Computed values

* ferroelectric orthorhombic hafnium oxide, Si substituting for Hf neighboring interstitial O, charge +1, spin 1/2, about C1 symmetry, nucleus: O with 1 Si at 1.89 Å and 2 Hf at 2.09 to 2.17 Å, 2.39 Å from the atom with the most spin: PBEsol on HSE06 geometries (remark: the electron may be partly the host's own) isotropic part of the ¹⁷O hyperfine tensor -3.93 MHz, ¹⁷O anisotropic hfi parameter (A∥ − a)/2 -10.5 MHz, oxygen-17 quadrupole coupling constant (QCC) -3.00 MHz, N↑ − N↓ in the atom's Voronoi cell 0.065 electrons
* amorphous InGaZnO4 with 6.9 OH per nm², band of the rock of CH2 bonded to C and N (mixed with the rock of CH3 bonded to C; the higher in wavenumber of 2 such; one mode per cell) at the reacting site before the step O-SiH2(NEt2)* + H2O → O-SiH2(OH)* + HNEt2 (earlier: SiH2(NEt2)2 binds at O-H and loses NEt2 as HNEt2), 1.2 nm² cell: rev-vdW-DF2 (remark: such values missed their lab check in r2SCAN+rVV10; one small patch, and a learned potential made the glass) ω<sub>harm</sub> 1187 cm-1
* amorphous SiO<sub>2</sub> with 4.1×10¹⁴ F atoms/cm², ligand transfer F* + NbCl5 → Cl* + NbFCl4, which hands Cl to a top Si atom (originally bonded to 3 O and 1 F), cell area 1.45 nm²: RPBE//r²SCAN+rVV10 (remark: r2SCAN+rVV10 missed its lab check on barriers; one patch of a glass that a learned potential made; the surface is metastable, as it has a lower form) reaction barrier with respect to the adsorbed reactant 1.14 eV, energy of the TS referenced to the separated reactants 1.57 eV, transition-state energy relative to the adsorbed products 0.95 eV, overall activation energy with desorption included, taken as the largest climb from any state to a later one 1.57 eV
* O<sub>3</sub> on CH<sub>2</sub>CHCH<sub>2</sub>/Ir(211) at a precoverage of 1.8 CH<sub>2</sub>CHCH<sub>2</sub>/nm², A = 1.09 nm²: optB88-vdW//rev-vdW-DF2 (remark: the same calculation in rev-vdW-DF2 missed its lab check on clean surfaces; a stray imaginary mode, so a lower structure may lie near; an adsorbed state may be short-lived; it may split as it lands) chemisorption or physisorption energy (negative if bound) -3.69 eV
* cleavage of the Si–Si bond in the Si cluster model Si(SiH<sub>3</sub>)F<sub>2</sub>-SiH<sub>3</sub> by aqueous F⁻, etchant 1 mol dm⁻³, 1 additional explicit solvent water, associative mechanism: LC-ωPBE-D3(BJ)/SMD//B3LYP-D4 (remark: this method missed its lab check; no saddle was found, so a constrained structure stands in for it; with so few waters the separated reactants lie too high, so the etchant seems too reactive) relative Gibbs energy of TS3 at 25 °C (Si-O bond formation and H transfer, separated reactants = 0) 34.9 kJ mol⁻¹
* β-silicon nitride, Rh interstitial defect, charge +1, spin 1, about S6 symmetry, nucleus: N with 3 Si at 1.76 Å and 1 Rh at 2.46 Å, 2.46 Å from the atom with the most spin, mean of 6 alike: DD-PBE0 on HSE06 geometries a<sub>iso</sub>(¹⁴N) 7.02 MHz, ¹⁴N dipolar HFCC A<sub>dip</sub> (A∥ = A<sub>iso</sub> + 2A_dip) 1.83 MHz, ¹⁴N NQCC -1.41 MHz, N↑ − N↓ in the atom's Voronoi cell 0.059 electrons
* complex of VHCl3 with Al(CH3)2Cl formed when VCl4 and AlH(CH3)2 exchange ligands in the gas phase, spin-1/2 state: ωB97X-D3(BJ) entropy relative to the separated reactants at 298 K and 1 bar -161.2 J/(mol K), r_Cl–Al (extra reactant–reactant bond) 2.31 Å, order of the additional chlorine-aluminum bond between the two reacting species from Mayer analysis 0.57, Hirshfeld group charge Q of the atoms originating from the first reactant -0.06 e, fragment spin population of reactant 1 1.06
* α-germanium, P interstitial defect, charge -1, defect conc. 1E20 cm-3, w/o free-carrier scattering: PBEsol (partly with r²SCAN force constants) + T-matrix and Boltzmann transport (remark: the same calculation in r2SCAN missed its lab check on dopants that give free carriers; rough, as its electronic state depends on the k-points; the host's gap nearly or wholly closes in this functional; rough, as an atom is too loosely held to be harmonic; sensitive to a small gap between the defect's levels) lattice thermal conductivity κ<sub>L</sub> at 300 K for a boundary mean free path of 20 nm 5.28 W/m·K, lattice thermal conductivity κ<sub>L</sub> at 300 K for a boundary mean free path of 100 nm 8.88 W/m·K, lattice thermal conductivity κ<sub>L</sub> at 300 K for a boundary mean free path of 1000 nm 12.7 W/m·K
* amorphous InZnO_x (In/Zn = 1/1), O atom (bonded to 2 In and 2 Zn; 2.96 Å from the defect) at an O vacancy with one H 2.3 Å away (charge -1; as H on metal; the missing O was bonded to 1 In and 3 Zn; the metals nearest to the vacant site are In at 1.9 Å, Zn at 2.0 Å, Zn at 2.2 Å, Zn at 2.2 Å and In at 3.0 Å): HSE06 on r²SCAN geometries (remark: such values missed their lab check; a learned potential made the glass; it may ionize in a larger cell; metals trap two of the electrons, and in HSE06 such forms are almost never as stable as charge +1) ¹⁷O quadrupole coupling constant (C_Q) 3.11 MHz
* Ga<sub>2</sub>O<sub>3</sub> in the amorphous phase, O atom (bonded to 3 Ga at 1.84 to 1.89 Å) (the highest in coupling of 4 such), non-defective cell, melt-quench realization 5: r²SCAN (remark: such values missed their lab check; a learned potential made the glass) ¹⁷O quadrupole coupling constant (C_Q) 6.04 MHz, quadrupolar asymmetry parameter η<sub>Q</sub> 0.63
* ordered Hf<sub>0.5</sub>Zr<sub>0.5</sub>O<sub>2</sub> [Pc], C substituting for O neighboring Si substituting for Hf, polar orthorhombic phase, Hf and Zr in alternate (001) planes, charge -1, spin 1/2, on the O site with 2 Hf and 2 Zr at a mean 2.19 Å, about C1 symmetry, nucleus: Si with 3 O at 1.67 to 1.74 Å and 1 C at 1.87 Å, part of the defect, 1.87 Å from the atom with the most spin: PBEsol on HSE06 geometries (remark: this charge is never the stable one; the isotropic part lacks core polarization) ²⁹Si Fermi contact term 40.2 MHz, ²⁹Si anisotropic HFCC A<sub>aniso</sub> (A∥ = A<sub>iso</sub> + 2A_aniso) 1.01 MHz
* Ta5N6 [P63/mcm], H migration by the interstitial mechanism: RPBE on rescaled r²SCAN geometries (remark: not checked against measurements; the real crystal is probably full of vacancies, unlike this ideal one) activation barrier for 3D migration neglecting zero-point vibrational energy 2.56 eV, 3D diffusion barrier with r2SCAN zero-point correction 2.51 eV